compound, case, functional, remark, "E_seg,min (from a substitutional site in bulk RhAl, negative if bound) [eV]"
Mo_Rh at the RhAl(110)/α-quartz SiO2(0001) coincidence interface with O-terminated SiO2, "one solute atom per 1.25 nm², matched at 10:6 surface cells, rotated by 0°, SiO2 strained by 0.9% and -1.1%", PBEsol, "not checked against measurements; an idealized interface, with no sites tried inside the SiO2; the partner has distorted", -1.95